1. monoclinic YLuCl2Br4 (C2): r2SCAN+D3(BJ) mean distance from Y to its 6 nearest neighbours 2.743 Å, mean distance from Lu to its 6 nearest neighbours 2.693 Å
2. orthorhombic YSc3Sb3Te (Amm2): r2SCAN mean distance from Y to its 6 nearest neighbours 3.045 Å
3. monoclinic Y6P2As3Sb (C2/m): r2SCAN mean distance from Y to its 6 nearest neighbours 2.923 Å